DFT results

BaSrBeP2 (C2/m) | r²SCAN | V/N 25.1 Å^3/atom